Computed values

MgHfGa6 in P4/mmm, no. 123
functional: MACE-MPA-0 (machine-learned potential)
lowest zone-center optical phonon frequency (negative if imaginary): 62.55 cm^-1

In4N2PSb in P3m1, -3% biaxial strain in the (0001) plane
functional: PBEsol
lowest zone-center optical phonon frequency (negative if imaginary): 11.29 cm^-1

MgCuF4 in P2_1/c, no. 14, cell parameters taken from MgAgF4
functional: HSE06
lowest zone-center optical phonon frequency (negative if imaginary): 93.99 cm^-1

In4Co4BiSb3 in P-43m, no. 215, +2% strain applied along the [110] axis
functional: PET-OMat-S (machine-learned potential)
lowest zone-center optical phonon frequency (negative if imaginary): 54.05 cm^-1

SnWMoS6 in Cm, -1% uniaxial strain along [010]
functional: r2SCAN+D3(BJ)
lowest zone-center optical phonon frequency (negative if imaginary): 43.53 cm^-1

LiRh2Mg in Fm-3m, no. 225
functional: GAM
lowest zone-center optical phonon frequency (negative if imaginary): 138.4 cm^-1

NaICl2 in C2/c, no. 15, (001) biaxial strain, ε = +1%
functional: MACE-MPA-0 (machine-learned potential)
lowest zone-center optical phonon frequency (negative if imaginary): 33.80 cm^-1

CdBe2S2Se in Imm2, no. 44, uniaxial ε_[100] = +1.6%, ε⊥ = 0
functional: PBEsol
lowest zone-center optical phonon frequency (negative if imaginary): 84.12 cm^-1
ε∞ (isotropic average): 6.191
polarization-averaged long-wavelength refractive index: 2.488

In3GaS3Se3 in R3, -3% biaxial strain in the (0001) plane, other dimensions held
functional: PBEsol
lowest zone-center optical phonon frequency (negative if imaginary): 45.59 cm^-1

L12 CrPt3 in Pm-3m, -0.75% biaxial strain in the (001) plane
functional: PET-OMat-S (machine-learned potential)
lowest zone-center optical phonon frequency (negative if imaginary): 109.5 cm^-1

Ga3BN3P in P3m1
functional: PBEsol
lowest zone-center optical phonon frequency (negative if imaginary): 97.79 cm^-1
κl,avg (300 K): 129.7 W m⁻¹ K⁻¹
phonon thermal conductivity κph in the plane normal to c at 300 K: 148.1 W m⁻¹ K⁻¹
phonon thermal conductivity along the c-axis at 300 K: 92.89 W m⁻¹ K⁻¹
mean phonon thermal conductivity κph at 300 K, excluding phonon-isotope scattering: 143.2 W m⁻¹ K⁻¹

GaAl4N5 in Immm, no. 71, +3% strain applied along the [010] axis
functional: r2SCAN
lowest zone-center optical phonon frequency (negative if imaginary): 176.3 cm^-1
κl,avg (300 K): 24.24 W m⁻¹ K⁻¹
mean phonon thermal conductivity κph at 300 K, excluding phonon-isotope scattering: 24.36 W m⁻¹ K⁻¹

Cu2InGaSe4 in I-4, no. 82
functional: r2SCAN+D3(BJ)
lowest zone-center optical phonon frequency (negative if imaginary): 53.05 cm^-1
ε∞ (isotropic average): 7.081
polarization-averaged long-wavelength refractive index: 2.661

NaCl-type SnSe, +2.4% strain applied along the [110] axis
functional: PET-OMAD-S (machine-learned potential)
lowest zone-center optical phonon frequency (negative if imaginary): -28.96 cm^-1

Ra2YAsO6 in Fm-3m, no. 225
functional: PBEsol
lowest zone-center optical phonon frequency (negative if imaginary): 100.1 cm^-1
ε∞ (isotropic average): 4.636
polarization-averaged long-wavelength refractive index: 2.153
birefringence (ne − no): 0.000

B4N2PAs in R3m, no. 160, +0.8% strain applied along the [11-20] axis
functional: PBEsol
lowest zone-center optical phonon frequency (negative if imaginary): 151.6 cm^-1

La2PtNiZn4 in Amm2, no. 38
functional: PBEsol
lowest zone-center optical phonon frequency (negative if imaginary): 68.07 cm^-1
dimensionless electron–phonon coupling λel-ph: 0.455
mean free path of electrons at 300 K: 4.804 nm

BaSeBr in Immm
functional: r2SCAN
lowest zone-center optical phonon frequency (negative if imaginary): 46.19 cm^-1
ε∞ (isotropic average): 3.599
polarization-averaged long-wavelength refractive index: 1.897

monoclinic Cu2GeS3, (001) biaxial strain, ε = +1.5%
functional: PET-OMat-S (machine-learned potential)
lowest zone-center optical phonon frequency (negative if imaginary): 59.47 cm^-1

ZnS in P3m1, no. 156, (10-10) biaxial strain, ε = +1%
functional: Stillinger-Weber (force field)
lowest zone-center optical phonon frequency (negative if imaginary): 23.01 cm^-1

LiTcCl6 in C2/m, no. 12
functional: rVV10
lowest zone-center optical phonon frequency (negative if imaginary): 60.95 cm^-1

orthorhombic perovskite BiInO3 in Pna2_1, no. 33, (001) biaxial strain, ε = -1.2%
functional: PBEsol
lowest zone-center optical phonon frequency (negative if imaginary): 63.97 cm^-1
ε∞ (isotropic average): 6.144
polarization-averaged long-wavelength refractive index: 2.479

Ga2AlBAs4 in P-42m, no. 111
functional: PBEsol
lowest zone-center optical phonon frequency (negative if imaginary): 79.01 cm^-1

NaBaSF in P4/nmm, no. 129, +2.4% strain applied along the [001] axis
functional: r2SCAN
lowest zone-center optical phonon frequency (negative if imaginary): 68.97 cm^-1
ε∞ (isotropic average): 3.434
polarization-averaged long-wavelength refractive index: 1.853
birefringence (ne − no): -0.064

SrNi2Cd in R-3m
functional: MACE-MPA-0 (machine-learned potential)
lowest zone-center optical phonon frequency (negative if imaginary): 69.46 cm^-1

MgY2ScO in P4/mmm, no. 123
functional: SevenNet-0 (machine-learned potential)
lowest zone-center optical phonon frequency (negative if imaginary): 107.2 cm^-1

Zr2Ti3VO2 in Imm2, no. 44, -3.6% strain applied along the [010] axis
functional: PET-MAD-S 1.6 (machine-learned potential)
lowest zone-center optical phonon frequency (negative if imaginary): 123.6 cm^-1

CoSnSi in F-43m, no. 216
functional: N12
lowest zone-center optical phonon frequency (negative if imaginary): 234.6 cm^-1

Ba2O5I in C2, no. 5
functional: PBEsol
lowest zone-center optical phonon frequency (negative if imaginary): 80.66 cm^-1

InBiO4 in Cmcm, no. 63
functional: PBEsol
lowest zone-center optical phonon frequency (negative if imaginary): 28.68 cm^-1

ScCu2GaO4 in P-3m1, no. 164
functional: PBEsol
lowest zone-center optical phonon frequency (negative if imaginary): 42.94 cm^-1
ε∞ (isotropic average): 6.064
κl,avg (300 K): 14.23 W m⁻¹ K⁻¹
phonon thermal conductivity κph in the plane normal to c at 300 K: 11.25 W m⁻¹ K⁻¹
phonon thermal conductivity along the c-axis at 300 K: 20.21 W m⁻¹ K⁻¹
mean phonon thermal conductivity κph at 300 K, excluding phonon-isotope scattering: 14.44 W m⁻¹ K⁻¹

Mg4RhCu in I422, no. 97
functional: PET-OMat-S (machine-learned potential)
lowest zone-center optical phonon frequency (negative if imaginary): 108.8 cm^-1